First-principles data

## bare InP(110), surface P atom (bonded to 3 In, and to In of the adsorbate; 0.1 Å below the adsorbate-free surface's top heavy atom) beside reacted InMe3 (split into C2H6In (on In and P) and CH3 (on P)), coverage 0.68 per nm²
PBEsol ΔSCF on r2SCAN+rVV10 geometries results
remark: its lab check passed, but had no case like this; other products may be lower
core-level P 2p3/2 binding energy (from the vacuum level of the adsorbate-free surface, calibrated to one measured line): 133.60 eV
core-level P 2p3/2 binding-energy shift (relative to the substrate's own line): 0.09 eV